Calculated properties

NiPd2Fe (#139) by EAM (force field) (remark: without LO-TO splitting) => highest zone-center phonon frequency 249 cm-1
Cu2AgNi (#10) by vdW-DF3-opt1 => density of states within about 0.2 eV of the Fermi level 0.505 states/eV per atom, mean Fermi velocity 5.128 10⁵ m/s
SnMn2Ge (#107), +3% biaxial strain in the (001) plane by DFT (PBEsol) => volume 15.3 Å³/atom
Ni2YbO4 (#12) by DFT (PBEsol) => volume 11.1 Å³/atom
Cr3Mo2C2 (#12), +1.2% uniaxial strain along [100] by SevenNet-l3i5 (machine-learned potential) => volume 10.6 Å³/atom
Ni2NpSi2 (#139) by mBEEF => density of states within about 0.4 eV of the Fermi level 1.146 states/eV per atom, largest spin moment on one atom 3.597 μB
Au2CdZn (P4/mmm), started as Cmmm by PBEsol+D3(BJ) => calculated band gap 0.00 eV
V2SnS2Se4 (#12) by vdW-DF3-opt1 => density of states within about 0.2 eV of the Fermi level 0.501 states/eV per atom
Zn6Ni5Mn (#71) by SevenNet-0 (machine-learned potential) (remark: without LO-TO splitting) => highest zone-center phonon frequency 216 cm-1
NbTaTi (#156) by WC => calculated band gap 0.00 eV
rock-salt InP by MACE-MPA-0 (machine-learned potential) => bulk modulus 81 GPa; vs observed: bulk modulus 130 GPa (6-coordinate, high-pressure phase)
Y8C2BiSb3 (#38) by DFT (PBEsol) => bulk modulus 72 GPa